Simulation summary

[RPBE//rev-vdW-DF2] dissociation of adsorbed CO₂ into adsorbed CO and O on O-precovered Ru(0001) (9.8 O atoms per nm²), 1.02 nm² surface supercell (remark: it binds differently on the clean surface): ΔΔE_TS (covered − clean, each vs. gas phase) = 0.94 eV
[RPBE//rev-vdW-DF2] reaction Mo((CH3)3CN)2(N(CH3)2)2* → Mo((CH3)3CN)(N(CH3)2)2* + (CH3)3CN* on Mo(110) precovered with 9.1 O per nm², 1.75 nm² surface supercell (remark: the clean surface's cell may differ in width): ΔΔE_TS (covered − clean, each vs. gas phase) = 2.39 eV
[RPBE//rev-vdW-DF2] reaction Rh(acac)(CO)2* → Rh(CO)2* + acac* on Rh(111) precovered with 23.5 B per nm², 1.57 nm² cell, acac: acetylacetonate (remark: the layer has a lower arrangement that the search missed; the saddle has no imaginary mode on a rigid slab; the surface itself rearranges; the search may have missed a lower arrangement of the layer; it binds differently on the clean surface): ΔΔE_TS (covered − clean, each vs. gas phase) = 0.27 eV